Calculated properties

CdTlO2Cl (R-3m) by rev-vdW-DF2 -> net magnetization 0.00 μB per atom
MgAs2O6 (P42/mnm) by GGA-PBE -> E_f -1.45 eV per atom
manganese(II) sulfide (P42/mnm) by r2SCAN+rVV10 -> net magnetization 0.00 μB per atom
Au4SeS (P4mm) by r2SCAN+D4 -> volume per atom 23.8 A^3/atom
SnPtTm (P-62m) by GGA-PBE (remark: 4f levels left out) -> theoretical energy gap 0.00 eV
BeIF (P21/c) by HSE06+D3 -> theoretical smallest direct gap 6.03 eV, crystal density 3.59 g cm⁻³, energy relative to competing phases 44 meV/atom
AuKS (Cmcm) by r2SCAN meta-GGA -> crystal density 5.38 g cm⁻³, energy relative to competing phases -20 meV/atom, crystal binding energy relative to isolated atoms 3.29 eV per atom
CdRbSb (P63/mmc) by a fit to the RPA's screening (on r2SCAN's bands) -> range-separation parameter of the model dielectric function 1.07 Å⁻¹
VMn2F6 (P-31m) by r2SCAN meta-GGA -> volume per atom 12.4 A^3/atom
CsCu3S2 (P-3m1) by r2SCAN meta-GGA -> high-frequency dielectric constant ε_∞ (r2SCAN) 4.75
iron(III) tantalate (P-421m), transition: Néel by r2SCAN+U linear response -> paramagnetic Curie temperature θ_p from linear-response theory -436 K; vs expt.: FeTaO4 (P42/mnm): Curie-Weiss temperature -456 K
PdPbF4 (I4/mcm) by DD-r2SCANH with spin-orbit coupling -> theoretical energy gap 4.26 eV
MnK2S2 (P42/mcm) by r2SCAN meta-GGA -> net magnetization 0.00 μB per atom
Pt5PdTm2B2 (P4mm) by GGA-PBE (remark: 4f moments left out) -> net magnetization 0.00 μB per atom
Mn9Li2O16 (P-4), transition: Curie by r2SCAN+U fit to orders -> θ_CW (fit to energies of magnetic configurations) -3 K
Mg4CuO5 (C2/m) by r2SCAN+rVV10 -> volume per atom 9.3 A^3/atom
Sn3Cs4Br12 (R-3m), temperature: 300, doping: 20 by r2SCAN meta-GGA -> n-type Fermi surface complexity factor N_v*K* at 10²⁰ cm⁻³ and 300 K 2.1, n-type power factor anisotropy at 300 K (best-axis peak over worst-axis value at the same doping) 53.8, p-type Fermi surface complexity factor N_v*K* at 10²⁰ cm⁻³ and 300 K 5.9, p-type PF_best/PF_worst at 300 K and the optimal doping for the best axis 1.1
orthorhombic perovskite barium hafnium sulfide by r2SCAN meta-GGA -> volume per atom 24.6 A^3/atom
Cr2AsP3 (P21) by r2SCAN meta-GGA -> volume per atom 15.8 A^3/atom
TiCrSbO6 (P42nm) by r2SCAN meta-GGA -> crystal density 5.49 g cm⁻³, energy relative to competing phases 5 meV/atom, crystal binding energy relative to isolated atoms 5.49 eV per atom
VCrRb2Cl6 (C2/m) by r2SCAN+U+rVV10 -> theoretical energy gap 1.54 eV
Fe3MnSrAs3 (P4/nmm) by GGA-PBE -> crystal density 6.66 g cm⁻³, energy relative to competing phases 48 meV/atom, crystal binding energy relative to isolated atoms 4.02 eV per atom, electronic density of states at the Fermi level N(E_F) 0.81 per eV per atom
plutonium(III) oxysulfide (P-3m1) by r2SCAN meta-GGA -> theoretical smallest direct gap 0.52 eV
antiperovskite SnFe3N (Pm-3m) by GGA-PBE -> volume per atom 11.8 A^3/atom